When monoclinic BaPdO$_{3}$ (C2/m, no. 12) is calculated with r2SCAN, the lattice constant a is 10.02 Å, the lattice constant b is 5.699 Å, the lattice constant c is 5.325 Å, the density is 6.480 g/cm³, the mean distance to the nearest neighbour is 2.160 Å and the β of the conventional cell is 100.3 °. We ran TASK on a neutral Ba vacancy in BaSrNCl (R3m) (28-atom cell) and found that its net spin moment of the cell is 2.001 μB and its largest spin moment on one atom is 0.465 μB. When the (101) surface of α-TeO2 (P41212) (4.1 Å film) is calculated with PBEsol, the ionization potential is 5.83 eV. When orthorhombic InAl$_{5}$P$_{6}$ (C222, no. 21) is calculated with PBEsol, the calculated widest gap near the Fermi level is 1.490 eV and the calculated gap between filled and empty levels is 1.490 eV. We ran PBEsol on the neutral point defect F$_{\mathrm{i}}$ in monoclinic Sr$_{2}$AgAuO$_{4}$ (C2/m, no. 12) (24-atom cell) (remark: doubtful: the moment doesn't fit the electron count, so bands are partly filled on this k-mesh) and found that its net spin moment of the cell is 0.628 μB and its largest spin moment on one atom is 0.080 μB. We ran r2SCAN on cubic Ca$_{6}$AlFeO$_{2}$ (Fm$\bar{3}$m, no. 225) and found that its density of states within about 0.4 eV of the Fermi level is 0.887 states/eV per atom, its spin polarisation near the Fermi level is -40.69 %, its largest spin moment on one atom is 2.888 μB and its energy of mixing from Ca3AlO and Ca3FeO in the Pm-3m structure is 10.60 meV/atom. We ran r2SCAN+rVV10 on tetragonal LaNiRhSn$_{2}$(1 0 0) (P4/nmm, no. 129) (8.8 Å film) and found that its surface energy is 1.39 J/m². We ran EAM (force field) on Co2Pt2Cu (Imm2) and found that its lowest optical phonon at the zone centre (negative if imaginary) is 71.82 cm⁻¹. We ran AM05 on the point defect Ta$_{\mathrm{Ga}}$ in wurtzite gallium monoarsenide (P6$_{3}$mc, no. 186) (1 in 24) (remark: doubtful: the moment doesn't fit the electron count, so bands are partly filled on this k-mesh) and found that its net spin moment of the cell is 1.75 μB and its largest spin moment on one atom is 0.925 μB. We ran PBEsol on the neutral point defect Ag$_{\mathrm{Au}}$ (9-fold site) in orthorhombic Au$_{8}$Ag$_{3}$Ga$_{2}$ (Cmmm, no. 65) (26-atom cell) and found that its density of states within about 0.4 eV of the Fermi level is 0.297 states/eV per atom. We ran LDA on tetragonal Pb$_{4}$SnS$_{5}$(1 0 0) (I4/m, no. 87) (18.6 Å film) (remark: doubtful: the cells may differ in a second way, such as a distortion that only some of them made, so their differences needn't come from the stated change) and found that its ionization potential is 4.79 eV. When the (100) surface of Fe2CoPt (I-4m2) (5.4 Å film) is calculated with r2SCAN, the net magnetic moment is 2.19 μB per atom. When monoclinic Ca$_{2}$NbN$_{3}$ (C2/c, no. 15) is calculated with TPSS, the mean electron effective mass is 0.52 electron masses. When rhombohedral Fe$_{3}$CoNi$_{4}$ (R3m, no. 160) is calculated with r2SCAN, the density of states within about 0.4 eV of the Fermi level is 0.875 states/eV per atom, the spin polarisation near the Fermi level is -68.72 % and the largest spin moment on one atom is 2.912 μB. We ran r2SCAN on the neutral point defect V$_{\mathrm{Te}}$ in michenerite (PdBiTe) (24-atom cell, from the pure elements) and found that its formation energy is 1.92 eV. We ran OFR2 on the point defect Hf$_{\mathrm{Ni}}$ in B20 nickel monosilicide (1 in 16) and found that its density of states within about 0.4 eV of the Fermi level is 0.340 states/eV per atom. We ran r2SCAN on a (001) surface slab of Au$_{3}$Ag$_{6}$In$_{2}$ (about 10 Å thick (on the ordered crystal's own axes), with Co for the outermost Ag) (remark: doubtful) and found that its work function is 4.11 eV. We ran HSE06 on the (100) surface of SrSn2Te3 (Immm) (9.1 Å film) and found that its calculated band gap is 1.38 eV. When Mg4YCu2 (R-3m) is calculated with SevenNet-0 (machine-learned potential) (remark: doubtful: it relaxed to a cell whose proportions differ from the given one's by over 8%), the bulk modulus is 56 GPa. When the point defect Bi$_{\mathrm{Sb}}$ in hexagonal Sc$_{3}$Hf$_{2}$Sb$_{3}$ (P6$_{3}$/mcm, no. 193) (1 in 12) is calculated with HSE06 (remark: doubtful: it includes the strain energy of another functional's geometry), the substitution energy is 0.90 eV. We ran r2SCAN+SOC on the point defect Pb$_{\mathrm{Sn}}$ in cubic Nb$_{6}$MoSn (Pm$\bar{3}$, no. 200) (1 in 4) and found that its density of states within about 0.4 eV of the Fermi level is 0.695 states/eV per atom. When tetragonal Cu$_{2}$InAlTe$_{4}$(1 0 0) (I$\bar{4}$, no. 82) (9.1 Å film) is calculated with HSE06, the calculated band gap is 1.69 eV. When orthorhombic Nb$_{4}$Al$_{3}$ (Cmmm, no. 65) is calculated with r2SCAN, the density of states within about 0.4 eV of the Fermi level is 0.756 states/eV per atom. As measured, undoped Sc2S3 (Fddd) has a band gap of 2.78 eV. We ran mBEEF on the neutral point defect V$_{\mathrm{Sc}}$ (site 2 of 2) in monoclinic Sc$_{2}$S$_{3}$ (discandium trisulfide) (C2/c, no. 15) (30-atom cell) (remark: doubtful: the moment doesn't fit the electron count, so bands are partly filled on this k-mesh) and found that its calculated widest gap near the Fermi level is 1.452 eV and its calculated gap between filled and empty levels is 0.000 eV. When the neutral point defect Ge$_{\mathrm{Sn}}$ (site 2 of 4) in triclinic Sn$_{2}$Ge$_{5}$ (P1, no. 1) (28-atom cell, Sn-rich) is calculated with LDA (remark: doubtful: it includes the strain energy of another functional's geometry), the formation energy is 0.06 eV. We ran RPA@r2SCAN on rhombohedral NaLiTiTeO$_{6}$ (R3, no. 146) and found that its energy of mixing from Na2TiTeO6 and Li2TiTeO6 in the R3 structure is 8.868 meV/atom. We ran r2SCAN+D4 on the point defect As$_{\mathrm{S}}$ in hexagonal ordered InSe$_{0.75}$S$_{0.25}$ (P6$_{3}$mc, no. 186) (1 in 6) and found that its substitution energy is 1.82 eV. When the neutral point defect V$_{\mathrm{C}}$ (site 3 of 3) in monoclinic GaSi$_{3}$C$_{3}$N (Pm, no. 6) (32-atom cell, from the pure elements) is calculated with PET-OMat-S+D3(BJ) (machine-learned potential), the formation energy is 4.35 eV. We ran r2SCAN on orthorhombic PbSnSe$_{2}$(0 0 1) (Cmmm, no. 65) (15.1 Å film) and found that its mean distance to the nearest neighbour is 2.891 Å, its distance between the film's outermost nuclei is 12.11 Å and its shortest distance between two atoms is 2.802 Å. When orthorhombic Ag$_{7}$PdAl (Imm2, no. 44) is calculated with LAK, the calculated band gap is 0.00 eV. When In6AlAs5Sb2 (P1) is calculated with r2SCAN, the lattice constant a is 4.364 Å, the lattice constant b is 7.571 Å and the lattice constant c is 13.06 Å. We ran HSE06 on tetragonal Y$_{2}$ScTe$_{2}$(1 0 1) (P4/mbm, no. 127) (12.4 Å film) and found that its calculated band gap is 0.00 eV.